Simulation summary

With r2SCAN, we obtain for the Cd(001) surface (space group I4/mmm, no. 139) (film 4.3 angstroms in thickness) (remark: doubtful) a density of states N(E) averaged over approximately E$_{F}$ ± 0.2 eV of 0.543 states/eV per atom. Calculations on the (001) surface of InNbO4 (space group P2/c) (7.8 Å film) with PBE0@PBE yield a theoretical E$_{g}$^dir of 5.029 eV. With MACE-MPA-0 (machine-learned potential), we obtain for a sheet of ZrMoS4 (space group Pmmn) (1 layer) (remark: doubtful: it includes the strain energy of another functional's geometry) a heat of formation of -1.06 eV per atom. Calculations on BeBrCl (space group Ima2, no. 46) with LDA (remark: doubtful: it includes the strain energy of another functional's geometry) yield an energy relative to the composition-weighted average of BeCl$_{2}$ and BeBr$_{2}$ in their Ibam forms of 1.954 meV atom⁻¹.